First-principles data

Within RPBE//rev-vdW-DF2, the reaction RuH(PF2)(PF3)* → Ru(PF2)(PF3)* + H* on Ru(0001) is found to have an E_TS − E_IS, with the adsorbed reactant as initial state of 0.23 eV.
the reaction chain-C6* → 2 CCC* on Al/Sc-terminated Al3Sc(111) (chain-C6: a chain of bare carbon atoms) was studied in rev-vdW-DF2 (remark: this method missed its lab check), where its E_TS − E_IS, with the adsorbed reactant as initial state equals 1.42 eV.
Within r²SCAN+rVV10//rev-vdW-DF2, the loss of one H atom from adsorbed RhH(CO)2 to the Al/Rh-terminated RhAl(110) surface, leaving Rh(CO)2* and H* (remark: the same calculation in rev-vdW-DF2 missed its lab check) is found to have an E_TS − E_IS, with the adsorbed reactant as initial state of 0.17 eV.
Ta(NH2)I4(ads) → Ta(NH2)I3(ads) + I(ads) on ε-TaN(10-11) (N termination) was studied in optB88-vdW//rev-vdW-DF2 (remark: the same calculation in rev-vdW-DF2 missed its lab check; the barrier may be far too high, as the path may not begin at the reactant's lowest pose), where its E_TS − E_IS, with the adsorbed reactant as initial state equals 0.67 eV.
Within r²SCAN+rVV10//rev-vdW-DF2, CH3CHC(a) → CH2CHC(a) + H(a) on the Rh(211) facet (remark: the same calculation in rev-vdW-DF2 missed its lab check; the slab's lower magnetic state isn't used) is found to have an E_TS − E_IS, with the adsorbed reactant as initial state of 0.18 eV.
Within RPBE//rev-vdW-DF2, the elementary step *TiNCl → *TiN + *Cl over N/Ti-terminated TiN(100) is found to have an E_TS − E_IS, with the adsorbed reactant as initial state of 1.24 eV.
Within optB88-vdW//rev-vdW-DF2, scission of surface-bound CHC(O)CF(O)O into surface-bound CHCO and OCFO on Cu(111) (remark: the same calculation in rev-vdW-DF2 missed its lab check) is found to have an E_TS − E_IS, with the adsorbed reactant as initial state of 0.50 eV.
the reaction Ru(Me-amd)(CO)2* → Ru(CO)2* + Me-amd* on Ru/Si-terminated CsCl-type RuSi(110) (Me-amd: N,N'-dimethylacetamidinate) was studied in r²SCAN+rVV10//rev-vdW-DF2 (remark: the same calculation in rev-vdW-DF2 missed its lab check; the saddle has no imaginary mode on a rigid slab; the surface itself rearranges), where its E_TS − E_IS, with the adsorbed reactant as initial state equals 0.58 eV.
the reaction CH2NH2* → CH2NH* + H* on Si-terminated C49-TiSi2(021) (axes a < c < b) was studied in RPBE//rev-vdW-DF2 (remark: the surface itself rearranges), where its E_TS − E_IS, with the adsorbed reactant as initial state equals 1.32 eV.
Within optB88-vdW//rev-vdW-DF2, SiH2OC(CH3)(CHC(CH3)(O))* → SiHOC(CH3)(CHC(CH3)(O))* + H* on Mo(321) (remark: the same calculation in rev-vdW-DF2 missed its lab check) is found to have an E_TS − E_IS, with the adsorbed reactant as initial state of 0.16 eV.
the elementary step Al(N(CH3)2)Cl2* → Cl* + Al(N(CH3)2)Cl* on the Al termination of RuAl(100) was studied in r²SCAN+rVV10//rev-vdW-DF2 (remark: the same calculation in rev-vdW-DF2 missed its lab check), where its E_TS − E_IS, with the adsorbed reactant as initial state equals 0.71 eV and its transition-state level on the energy profile, with the gas-phase reactant as zero equals -2.35 eV.
the elementary step Al(N(CH3)2)F2* ⟶ AlF2* + N(CH3)2* on Al/Ir-terminated IrAl(110) was studied in rev-vdW-DF2 (remark: this method missed its lab check), where its E_TS − E_IS, with the adsorbed reactant as initial state equals 0.93 eV and its transition-state level on the energy profile, with the gas-phase reactant as zero equals -1.69 eV.
splitting of Ti(CH3)2Cl2* into Ti(CH3)Cl2* and CH3* on Al-terminated γ-TiAl(110) was studied in rev-vdW-DF2 (remark: this method missed its lab check), where its E_TS − E_IS, with the adsorbed reactant as initial state equals 0.73 eV.
Within r²SCAN+rVV10//rev-vdW-DF2, scission of surface-bound CH3N(C)CHC into surface-bound CH3NC and CHC on Ni(111) (remark: the same calculation in rev-vdW-DF2 missed its lab check) is found to have an E_TS − E_IS, with the adsorbed reactant as initial state of 1.04 eV.
dissociation of adsorbed SiF2I2 into SiFI2* and F* on Si-terminated NiSi2(111) was studied in rev-vdW-DF2 (remark: this method missed its lab check; only an estimate, as no saddle converged), where its E_TS − E_IS, with the adsorbed reactant as initial state equals 0.44 eV and its transition-state level on the energy profile, with the gas-phase reactant as zero equals -0.05 eV.
BF2(a) → BF(a) + F(a) on the Ir(211) facet was studied in RPBE//rev-vdW-DF2, where its E_TS − E_IS, with the adsorbed reactant as initial state equals 1.04 eV.
the reaction Al(CH3)3* → Al(CH3)2* + CH3* on Al/Ni-terminated NiAl(110) precovered with 7.5 Cl per nm² (0.94 nm² cell) was studied in r²SCAN+rVV10//rev-vdW-DF2 (remark: the same calculation in rev-vdW-DF2 missed its lab check on clean surfaces' barriers), where its E_TS − E_IS, with the adsorbed reactant as initial state equals 0.48 eV and its transition-state level on the energy profile, with the gas-phase reactant as zero equals -0.15 eV.
Within optB88-vdW//rev-vdW-DF2, the reaction CH2CH* → CH2* + CH* on Ni-terminated δ-Ni2Si(100) (axes b < a < c) (remark: the same calculation in rev-vdW-DF2 missed its lab check) is found to have an E_TS − E_IS, with the adsorbed reactant as initial state of 1.39 eV.
dissociation of adsorbed SiClI3 into SiClI2* and I* on Si-terminated Mo3Si(110) was studied in optB88-vdW//rev-vdW-DF2 (remark: the same calculation in rev-vdW-DF2 missed its lab check; the barrier may be too low, as DFT didn't follow the whole path), where its E_TS − E_IS, with the adsorbed reactant as initial state equals 0.15 eV and its transition-state level on the energy profile, with the gas-phase reactant as zero equals -2.28 eV.
Within RPBE//rev-vdW-DF2, the reaction CNH* → CN* + H* on Al/Co-terminated CoAl(110) is found to have an E_TS − E_IS, with the adsorbed reactant as initial state of 0.62 eV.
cyclo[C(CH2CH3)(SiI2)CHCHCHCH]* dissociation to (EtCp)* and SiI2* over Si-terminated IrSi(011) (indexed with b < a < c) was studied in rev-vdW-DF2 (remark: this method missed its lab check; a lower path, on which other bonds change too, may exist), where its E_TS − E_IS, with the adsorbed reactant as initial state equals 1.00 eV.
Within rev-vdW-DF2, CH3C(CH2)(CH3)NH2* → CH3C(CH2)2NH2* + H* on the Mo/N-terminated β-Mo2N(001) surface (remark: this method missed its lab check) is found to have an E_TS − E_IS, with the adsorbed reactant as initial state of 0.62 eV.
the reaction CHNH* → HCN* + H* on Al-terminated Al3Ta(110) was studied in optB88-vdW//rev-vdW-DF2 (remark: the same calculation in rev-vdW-DF2 missed its lab check), where its E_TS − E_IS, with the adsorbed reactant as initial state equals 1.53 eV.
Within rev-vdW-DF2, dissociation of adsorbed TiHI3 into TiI3* and H* on Al-terminated Al3Ti(110) (remark: this method missed its lab check; the saddle has no imaginary mode on a rigid slab) is found to have an E_TS − E_IS, with the adsorbed reactant as initial state of 0.63 eV.
Within optB88-vdW//rev-vdW-DF2, the reaction SiClI2* → SiI2* + Cl* on Co/Si-terminated CoSi2(110) (remark: the same calculation in rev-vdW-DF2 missed its lab check) is found to have an E_TS − E_IS, with the adsorbed reactant as initial state of 0.38 eV.
Within optB88-vdW//rev-vdW-DF2, BHBr(a) → BH(a) + Br(a) on the W(110) facet (remark: the same calculation in rev-vdW-DF2 missed its lab check) is found to have an E_TS − E_IS, with the adsorbed reactant as initial state of 0.23 eV.
Within r²SCAN+rVV10//rev-vdW-DF2, CH3C(C)(CH3)NH2(a) → CH3C(C)(CH2)NH2(a) + H(a) on the Co(0001) facet (remark: the same calculation in rev-vdW-DF2 missed its lab check; the barrier may be too low, as DFT didn't follow the whole path) is found to have an E_TS − E_IS, with the adsorbed reactant as initial state of 1.27 eV.
Within rev-vdW-DF2, dissociation of adsorbed SiBrI3 into SiBrI2* and I* on Si-terminated TaSi2(10-12) (remark: this method missed its lab check) is found to have an E_TS − E_IS, with the adsorbed reactant as initial state of 0.16 eV and a transition-state level on the energy profile, with the gas-phase reactant as zero of -0.61 eV.
the reaction H2* → 2 H* on Si-terminated hexagonal MoSi2(10-11) was studied in optB88-vdW//rev-vdW-DF2 (remark: the same calculation in rev-vdW-DF2 missed its lab check), where its E_TS − E_IS, with the adsorbed reactant as initial state equals 0.77 eV and its transition-state level on the energy profile, with the gas-phase reactant as zero equals 0.69 eV.